Computed values

| compound | space group | case | theory | result |
|---|---|---|---|---|
| TlAg₃Se₂ | C2/m, no. 12 | -2.4% (001) biaxial strain, out-of-plane dimension fixed | DFT (PBE) | mean electron mass 0.24 m_e |
| Co₃PtSi₄ | R3, no. 146 | under 4 GPa pressure | DFT (PBEsol) | theoretical band gap 0.0 eV |
| KMoTl₂F₆ | Fm-3m, no. 225 | - | HSE06@PBE | net moment 0.3 μB/atom |
| MoSe₂ | - | sheet, biaxial strain ε∥ = -1.5% | DFT (PBE) | electron affinity 3.7 eV |